First-principles data

Crystal; System; Functional; Remark; Result
Ti(OiPr)4 adsorbed on Mo(110), with half a layer of O in threefold hollows (2×1); coverage 0.55 per nm², reacted: split into TiC9H21O3 (on Mo and O) and C3H7O (on Mo), 1 Ti-O bond opened; r²SCAN+rVV10; "not checked against measurements; other products may be lower"; E_ads for reactive adsorption from the gas phase (negative if exothermic) -3.82 eV
[ZnCl4]²⁻(aq); tetrahedral, spin multiplicity 1; ωB97M-V/SMD//B3LYP-D4 with 12 explicit outer waters; -; sum of IAO charges on the outer-shell water molecules -0.40 e
the Σ65 (740)[001] symmetric tilt grain boundary in fcc Al; -; r2SCAN meta-GGA; -; minimum Al-Al distance 2.53 Å
MgO with the sodium chloride structure; (111) film clamped to the lattice of TiN, space group R-3m, pseudocubic axes a ≤ b ≤ c; r²SCAN+rVV10; "this method missed its lab check; functionals give different space groups; r2SCAN+rVV10 missed a lab check of how strain shifts anatase's soft mode"; "frequency of the soft mode polarized along a 397 1/cm; soft-mode frequency along the b axis 397 1/cm; frequency of the soft mode polarized along c 397 1/cm; soft-mode dielectric strength normalised to the sum over all polar phonons (E ∥ a) 0.33; Δε_soft/ε_ion along b 0.33; soft-mode fraction of the ionic dielectric constant along c 0.33"
(0001) face of low quartz (α-SiO2), terminated by geminal silanols at 9.7 per nm²; "surface O atom (bonded to Si, and to Sn of the adsorbate; accepting an H bond from O; 0.1 Å above the adsorbate-free surface's top heavy atom) beside reacted Sn(NMe2)4 (turned into C8H26N4Sn (with H2 from the slab, on O)), areal coverage of 0.70 per square nanometer"; r²SCAN+rVV10; other products may be lower; "r(O-Si) 1.61 Å; distance from surface O to the bonded Sn atom of the adsorbate 2.05 Å; H···acceptor distance of the hydrogen bond accepted from O 1.76 Å"
the reaction 2 Ru(CO)5(g) + 3 SiH3N(CH3)2(g) → Ru2Si3(s) + 3 CH3NCH2(g) + 10 CO(g) + 6 H2(g); -; r²SCAN+rVV10//rev-vdW-DF2; this method missed its lab check, putting depositions too far uphill; "ΔE_elec of reaction 8.49 eV; reaction free energy at 200 °C with each gas at 1 bar -1.43 eV; reaction free energy at 300 °C with each gas at 1 bar -3.24 eV; reaction free energy at 400 °C with each gas at 1 bar -5.05 eV"
the gas-phase reaction Si(vinyl)(OMe)3 → SiH(OMe)3 + C2H2; -; r²SCAN-D4//PBE0-D3(BJ); not checked against measurements; ΔrH(298 K) 199.2 kJ mol⁻¹
Si DB backed by three O atoms near the Si0.5Ge0.5(001)/SiO2 interface, Si0.5Ge0.5 strained to Si; 3.2 Å from interface 2 on the amorphous SiO2 side; TASK; "one site in one model; the same calculation in HSE06 missed its lab check"; U_eff (q = 0) 1.78 eV
SiO2 on the basal planes of 4H-SiC; "C atom (bonded to 1 H at 1.08 Å and 3 Si at 1.86 to 1.88 Å; bonded to the added H; 3.9 Å into the 4H-SiC from the interface at the Si face (0001) of 4H-SiC) (the lower in binding energy of 2 such) at a Si vacancy with added 4 H (charge 0; 3.2 Å into the 4H-SiC from the interface at the Si face (0001) of 4H-SiC) in a stack"; r²SCAN ΔSCF on HSE06 geometries; "atoms' shifts narrowly missed their lab check; one small model of the interface"; C 1s binding energy shift with respect to the same atom without the defect 0.05 eV
a free-standing (010) film of 6 cation layers cut from monoclinic (P21/c) HfO2; with 2 HCl taken up on each face per 26 Å² cell; HSE06 on r²SCAN+rVV10 geometries; not checked against measurements; "surface energy (mean of both faces, relative to the crystal and free HCl at 0 K) -0.01 J m⁻²; relative energy (references: bulk monoclinic P21/c and free HCl, 0 K) -2.5 meV per cation; binding energy per adsorbed HCl relative to the pristine film (negative for favorable binding) -1.184 eV"
clean ruthenium (0001) surface; "reaction [C4H9S]* + Ru(EtCp)2 → EtCp* + [C4H9S]Ru(EtCp) (Ru(EtCp)2 = bis(ethylcyclopentadienyl)ruthenium) at a full inhibitor layer of butanethiol (bound by BuSH → C4H9S* + ½ H2; 5.7 per nm²), 1.57 nm² periodic slab, gas held at 10 Pa"; transition-state theory on r²SCAN+rVV10; "not checked against measurements; from a constrained structure, not a true saddle; the final products' energy is unknown; with estimated vibrations"; "log10 of the net rate per site in s⁻¹ at 150 °C, ignoring competing reactions -92.6; log10 of the net rate per site in s⁻¹ at 250 °C, ignoring competing reactions -75.2; log10 of the net rate per site in s⁻¹ at 350 °C, ignoring competing reactions -63.4"
gaseous SO2F2; name: sulfuryl fluoride; ωB97M-V//ωB97X-D3(BJ); -; "F 2p character of the added electron's orbital in the geometry-optimised anion 31 %; O 2p character of the added electron's orbital in the geometry-optimised anion 25 %; S 3p character of the added electron's orbital in the geometry-optimised anion 19 %; S 3s character of the added electron's orbital in the geometry-optimised anion 19 %; fraction of the excess-electron orbital not spanned by the occupied free-atom shells at the anion equilibrium geometry 6 %; RMS radius of the excess-electron orbital in the relaxed anion 1.6 Å"
Rh(O)H2 → Rh(O)H + H (gas phase); -; CCSD(T)//ωB97X-D3(BJ); "not checked against measurements; some of this molecule's thresholds have a large triples correction"; bond dissociation energy D_0 2.51 eV
antiparallel bilayer HfS2 with AbC AcB stacking; anions in capital letters, lowest plane first, gate-doped equally from both sides, carrier distribution at 300 K, atoms not allowed to move, steps give the vacuum over the slab relative to that under it, both extrapolated to the plane equidistant from the topmost and bottommost atoms; rev-vdW-DF2; the same calculation in r2SCAN+rVV10 missed its lab check; potential jump when doped with 3×10¹³ e⁻/cm² 10.0 mV
the reaction Ti(NH2)I4* → Ti(HI)(NH)I3* on N/Ti-terminated TiN(100); -; RPBE//rev-vdW-DF2; this method puts whole depositions too far uphill; reaction energy with each species adsorbed separately 0.91 eV
the aqueous conversion of [Al(C6H4NO2)(H2O)4]²⁺ (octahedral, singlet, ligand bound by 1 carboxyl O and 1 ring N) to [Al(C6H5NO2)(OH)(H2O)4]²⁺ (octahedral, singlet, ligand bound by 1 carboxyl O, protonated at ring N); "balanced by liquid water; ligand, in any protonation state: picolinate"; LC-ωPBE-D3(BJ)/SMD//B3LYP-D4 with no outer waters; not checked against measurements; ΔG°(25 °C) 26.8 kJ mol⁻¹
adsorbed C2 on Co/Si-terminated CoSi(100); -; rev-vdW-DF2; -; "minimum adsorbate–surface C–Co distance 1.86 Å; minimum adsorbate–surface C–Si distance 1.96 Å; C–C bond length in the adsorbate 1.33 Å"
e + NbCl2 → Cl + NbCl+ + 2e (dissociative ionization, gas phase); -; r²SCAN-D4//ωB97X-D3(BJ); not checked against measurements; thermodynamic energy threshold E_thr at 0 K 12.30 eV
amorphous Ga-Zn oxide (Ga:Zn = 1:2); "O atom (bonded to 4 Zn; 3.08 Å from the defect) at an O vacancy holding two H (charge +2; as one H on metal and a hydroxyl; the missing O was bonded to 1 Ga and 3 Zn; nearest metals Ga at 1.9 Å, Zn at 1.9 Å, Zn at 2.1 Å, Zn at 2.8 Å and Zn at 3.3 Å)"; r2SCAN meta-GGA; "such values missed their lab check; a learned potential made the glass"; "nuclear quadrupole coupling constant C_Q of ¹⁷O 2.16 MHz; asymmetry parameter η of the electric field gradient tensor 0.35"
a-In–Ga–Zn–O with cation ratio In:Ga:Zn = 2:1:2; "In atom (bonded to 6 O; 2.53 Å from the defect) at interstitial H (charge -1; as a hydroxyl; nearest metals Zn at 2.4 Å, In at 2.5 Å, Zn at 2.7 Å, Zn at 2.7 Å and In at 2.9 Å)"; LAK on r²SCAN geometries; "such values missed their lab check, which had only other elements; a learned potential made the glass; metals trap two of the electrons, and in HSE06 such forms are almost never as stable as charge +1; includes a lasting rearrangement of the glass"; ¹¹⁵In NQCC (C_Q) -234 MHz
Al–Pb pair (neutral atoms, isolated); lowest-energy electronic solution found, vs. two non-interacting atoms; scalar-relativistic PBE0; "not checked against measurements; lacks spin-orbit coupling, which matters here"; "energy relative to the separated atoms at R = 1.6 Å 11.24 eV; energy relative to the separated atoms at R = 1.8 Å 4.314 eV; energy relative to the separated atoms at R = 2 Å 0.971 eV; energy relative to the separated atoms at R = 2.2 Å -0.870 eV; energy relative to the separated atoms at R = 2.4 Å -1.783 eV"
gas-phase ligand exchange Cu(dmap)2 + BH3 → CuH(dmap) + BH2OCH(CH2N(CH3)2)(CH3); dmap: 1-dimethylamino-2-propoxide; r²SCAN-D4//ωB97X-D3(BJ); not checked against measurements; reaction enthalpy ΔH_r (298 K) -50.9 kJ mol⁻¹
amorphous MoO3 slab with a surface OH density of 4.1 per nm², modeling the native oxide on molybdenum; reaction O-H* + HfCp2Me2 → O-Hf(C5H5)Me2* + CpH (HfCp2Me2 = bis(cyclopentadienyl)dimethylhafnium), lateral cell area: 1.46 nm²; rev-vdW-DF2//r²SCAN+rVV10; "not checked against measurements; one patch of a glass that a learned potential made"; overall reaction energy, separated reactants to separated products -0.66 eV
Al-doped rutile TiO2 with 2 Al replacing Ti and 1 O vacancy per 16 formula units; lowest arrangement found, (100) film at -1% biaxial strain, space group Cm, the ideal rutile cell's axes, single domain at 0 K and fixed strain; r²SCAN+rVV10 with PBEsol's Born charges and ε∞; "this method missed its lab check; the rutile cell can't hold a distortion that may lower it; undoped rutile TiO2 comes out much too soft"; "average total (electronic + ionic) dielectric constant 141; static dielectric constant perpendicular to the film 86.0; static ε_r (E ∥ a) 86.4; static permittivity in the b direction 76.7; c-axis static dielectric constant 259"